Computed values

Formula	Symmetry	Case	Theory	Remark	Result
gaseous ZnEt(NCO)	-	name: ethyl(isocyanato)zinc	binary-encounter-Bethe (BEB) theory on Hartree-Fock orbitals with an ωB97M-V threshold	not checked against measurements	total electron-impact ionization cross section at 12 eV 0.272 Å²; total electron-impact ionization cross section at 15 eV 1.22 Å²; total electron-impact ionization cross section at 20 eV 3.49 Å²; total electron-impact ionization cross section at 30 eV 7.25 Å²; total electron-impact ionization cross section at 50 eV 10.7 Å²; total electron-impact ionization cross section at 70 eV 11.8 Å²
an adlayer of OH on Si-terminated TiSi(210) (axes b < c < a)	-	0.97 nm² cell	optB88-vdW//rev-vdW-DF2	not checked against measurements; at best metastable in rev-vdW-DF2	mean formation energy per adsorbate (8.2 per nm², against H2O(g) and H2(g)) -1.00 eV; mean formation energy per adsorbate (10.3 per nm², against H2O(g) and H2(g)) -0.96 eV
diamond cubic silicon	-	In_{Si} center	r2SCAN	-	distance from the In atom to its nearest neighbour, Si (charge -1) 2.48 Å; displacement of the In atom from the lattice site (charge -1) 0.01 Å
iridium (Ir)	Fm-3m	under (001)[110] shear, all other stress components relaxed	r2SCAN	-	volume change (at 1.4% shear strain) 0.0 %; volume change (at 3.5% shear strain) 0.1 %; volume change (at 7% shear strain) 0.5 %
Ni(CO)3/NiSi(111) with mixed Ni/Si termination	-	-	optB88-vdW//rev-vdW-DF2	the same calculation in rev-vdW-DF2 missed its lab check; some starts fell apart, so it may be short-lived	formation energy (against Ni(s), CH4(g), H2O(g) and H2(g)) 4.38 eV
Al(C2H5)(EtCp) adsorbed on Al/Co-terminated CoAl(110)	-	-	r²SCAN+rVV10//rev-vdW-DF2	the same calculation in rev-vdW-DF2 missed its lab check; the program warned about an electronic state; the slab's lower magnetic state isn't used	formation energy (against Al(s), CH4(g) and H2(g)) 5.93 eV
rutile TiO2 with 1 Mg for Ti and 1 O vacancy in 8 formula units	-	lowest arrangement found, (110) film at +2% biaxial strain, space group P1, the ideal rutile cell's axes a ≤ b, single domain at 0 K and fixed strain	LDA	the same calculation in r2SCAN+rVV10 missed its lab check; for one orientation of the dopants; the cell is polar, so this may be a frozen ferroelectric's response; r2SCAN+rVV10 missed a lab check of how strain shifts anatase's soft mode; undoped rutile TiO2 comes out much too soft	polarization induced by 1 MV/cm (normal to the film, in the softer sense) 4.08 μC/cm²; energy density stored at 1 MV/cm (normal to the film, in the softer sense) 2.04 J/cm³
wurtzite AlN carrying Ca on the cation sublattice at 4.17% site occupancy and O on the anion sublattice at 4.17% site occupancy	-	zero pressure, one Al46Ca2N46O2 SQS	HSE06	the same calculation in r2SCAN+rVV10 missed its lab check	electromechanical coupling kt² 8.3 %